tetragonal ordered CsBr₀.₅Cl₀.₅ (P4/mmm)
functional: DFT (PBEsol)
hole mass (harmonic mean over directions): 0.990 m_e
highest zone-centre vibration of the computed cell: 97.86 cm⁻¹
energy of mixing from CsCl and CsBr in the Pm-3m structure: 7.759 meV/atom

LiCuClBr (P3m1)
functional: DFT (PBE)
remark: doubtful
hole mass (harmonic mean over directions): 1.241 m_e

triclinic Ag₄Ga₄S₆TeSe (P1)
functional: mBJ
remark: doubtful
hole mass (harmonic mean over directions): 0.853 m_e

orthorhombic ordered AlAs₀.₇₅Sb₀.₂₅ (Pmm2)
functional: r2SCAN meta-GGA
remark: doubtful
hole mass (harmonic mean over directions): 0.364 m_e

monoclinic ordered Ga₀.₈Al₀.₂As (Cm)
functional: DFT (PBE)
hole mass (harmonic mean over directions): 0.076 m_e

InAlO3 (C2/m)
functional: PBE+D3(BJ)
remark: doubtful
hole mass (harmonic mean over directions): 5.958 m_e

BaSc2ZrO6 (Pmc21)
functional: DFT (PBEsol)
remark: doubtful
hole mass (harmonic mean over directions): 1.566 m_e

monoclinic ZnSnO₃ (C2/m)
functional: DFT (PBE)
remark: doubtful
hole mass (harmonic mean over directions): 2.906 m_e